First-principles data

| crystal | space group | functional | calculated E_gap [eV] |
|---|---|---|---|
| Cs2NiI6 | I4/mmm, no. 139 | r²SCAN+rVV10 | 0.39 |
| Li3Cu2In5O10 | R-3m, no. 166 | DD-r²SCANH with spin-orbit coupling | 2.64 |